Simulation summary

the reaction cyclo[C(CHC)CCCHCHCH]* → cyclo[C(CC)CCCHCHCH]* + H* on Mo(321); optB88-vdW//rev-vdW-DF2 (remark: the same calculation in rev-vdW-DF2 missed its lab check); activation barrier relative to the adsorbed reactant: 1.04 eV
CHCHCHCHC* dissociation to CCHCHCHC* + H* at the (111) surface of rhodium; r2SCAN+rVV10//rev-vdW-DF2 (remark: the same calculation in rev-vdW-DF2 missed its lab check; the slab's lower magnetic state isn't used); activation barrier relative to the adsorbed reactant: 0.35 eV
the reaction CH2NH* → CHNH* + H* on Si-terminated C54-TiSi2(111); RPBE//rev-vdW-DF2; activation barrier relative to the adsorbed reactant: 0.89 eV; E<sub>TS</sub> − E(gas-phase reactant): -0.09 eV
SiHOC(CF<sub>3</sub>)(CHC(CF<sub>3</sub>)(O))(ads) → SiOC(CF<sub>3</sub>)(CHC(CF<sub>3</sub>)(O))(ads) + H(ads) on Ru(0001); RPBE//rev-vdW-DF2; activation barrier relative to the adsorbed reactant: 0.12 eV